{"compound": "Cs2GeAs2", "space_group": "Ibam, orthorhombic", "system": "substitutional Te on the As site, substituted fraction x = 1/12", "method": "DFT-HSE06", "theoretical widest gap in the density of states around EF [eV]": 0.735, "theoretical energy of the lowest unoccupied state relative to the highest occupied state [eV]": 0.569, "net μ_spin per cell [μB]": 1, "largest atomic spin magnetic moment [μB]": 0.127}
{"compound": "YbCuAl2", "space_group": "C2/m", "method": "HISS", "average DOS within approximately ±0.4 eV of the Fermi level [states/eV per atom]": 0.320}
{"compound": "Gd3InO6", "space_group": "R-3, rhombohedral", "system": "substitutional Pb on the In site (site 2 of 2), substituted fraction x = 1/4", "method": "PET-OMat-S (machine-learned potential)", "energy of substitution [eV]": 1.73}
{"compound": "Ca3ScCu3Au", "space_group": "I4/mmm, tetragonal", "method": "DFT-r2SCAN", "formation energy [eV atom⁻¹]": -0.25}